Simulation summary

According to MACE-MPA-0 (machine-learned potential), Sc5As4Se(010) surface (Immm) (8.1 Å film) has a surface energy per unit area of 0.70 J m⁻².
According to r2SCAN, CaZn2GaAl(100) surface (Imm2) (6.1 Å film) has a surface energy per unit area of 1.15 J m⁻².
According to PET-OMat-S (machine-learned potential), CrIr2Pd(11-20) surface (R-3m) (8.0 Å film) has a surface energy per unit area of 2.39 J m⁻².
According to HSE06, the (110) surface of CuPtSb (F-43m) (8.6 Å film) (remark: doubtful: it includes the strain energy of another functional's geometry) has a surface energy per unit area of 0.93 J m⁻².
At the PBEsol level, Ta6WMo(100) surface (I4/mmm) (4.6 Å film) shows a surface energy per unit area of 2.85 J m⁻².
At the PET-MAD-S 1.6 (machine-learned potential) level, Ag6Cu(11-20) surface (R-3m) (4.3 Å film) shows a surface energy per unit area of 1.17 J m⁻².
According to HSE06, Pt4Ni3Sn(100) surface (I4/mmm) (5.8 Å film) (remark: doubtful: it includes the strain energy of another functional's geometry) has a surface energy per unit area of 1.66 J m⁻².
According to r2SCAN, VMnRuZn(110) surface (F-43m) (8.3 Å film) (remark: doubtful) has a surface energy per unit area of 1.93 J m⁻².